Simulation summary

ZrTaW2C4 (P21/m, No. 11), (010) facet, 4.7 Å film by DFT-r2SCAN => ⟨dNN⟩ 2.083 Å, geometric slab thickness excluding atomic radii 3.341 Å, shortest nearest-neighbor distance 1.971 Å
ordered Mg2In2.5Ga0.5 (P4/mmm, No. 123), (110) facet, 9.1 Å film by DFT-r2SCAN => ⟨dNN⟩ 3.105 Å, geometric slab thickness excluding atomic radii 7.165 Å, shortest nearest-neighbor distance 3.004 Å
In2Te3 (R-3c, No. 167), (10-11) facet, 9.2 Å film by DFT-r2SCAN => ⟨dNN⟩ 2.867 Å, geometric slab thickness excluding atomic radii 7.401 Å, shortest nearest-neighbor distance 2.842 Å
wolframite-type FeMoO4, (110) facet, 10.7 Å film by DFT-PBEsol => ⟨dNN⟩ 1.841 Å, geometric slab thickness excluding atomic radii 9.631 Å, shortest nearest-neighbor distance 1.724 Å
ordered Mg0.2Cd0.4Hg0.4Se (I-4m2, No. 119), (100) facet, 4.3 Å film by DFT-r2SCAN => ⟨dNN⟩ 2.562 Å, geometric slab thickness excluding atomic radii 2.843 Å, shortest nearest-neighbor distance 2.493 Å
Au2Ga2Sb (P63/mmc), (0001) surface, 6.4 Å film by DFT-r2SCAN => ⟨dNN⟩ 2.663 Å, geometric slab thickness excluding atomic radii 4.567 Å, shortest nearest-neighbor distance 2.589 Å
SrSn2Te3 (C2/m, No. 12), (010) facet, 20.5 Å film by DFT-r2SCAN => ⟨dNN⟩ 3.140 Å, geometric slab thickness excluding atomic radii 18.71 Å, shortest nearest-neighbor distance 3.060 Å
AuAlClBr3 (P1), sheet, 2 layers by HSE06+D3 => ⟨dNN⟩ 2.278 Å, out-of-plane distance between the outermost atoms 8.687 Å, average layer spacing d_avg 5.173 Å